{"compound": "wolframite InTaO4", "space_group": "P2/c", "system": "temperature: 300, mass of: Ta, mass: 92.9", "method": "Boltzmann equation in r2SCAN, with Ta's mass set to 92.9", "Tr(κ_ph)/3 at T = 300 K from the phonon Boltzmann equation at the r2SCAN level, with one atomic species assigned a different mass [W m-1 K-1]": 12.25, "r2SCAN Boltzmann-transport lattice thermal conductivity κ_l along the best-conducting direction at 300 K after mass substitution on one element [W m-1 K-1]": 15.18, "lattice thermal conductivity along the least conductive direction at 300 K (BTE, r2SCAN, one element's atomic mass modified) [W m-1 K-1]": 9.09, "lattice thermal conductivity anisotropy κ_max/κ_min at 300 K with one element's mass changed (BTE, r2SCAN)": 1.67, "κ_lat (avg., isotopically pure, 300 K, r2SCAN-BTE, mass of one element modified) [W m-1 K-1]": 12.26, "mean relative phonon linewidth at 300 K (BTE, r2SCAN, one element's mass changed) [%]": 1.45}
{"compound": "GdZnSi3", "space_group": "Cmmm", "method": "r2SCAN+rVV10", "D_calc [g/cc]": 5.59, "energy above the convex hull of competing phases [meV per atom]": 214, "cohesive energy (E_coh) [eV/atom]": 4.31, "electronic density of states at the Fermi level N(E_F) [per eV per atom]": 0.37}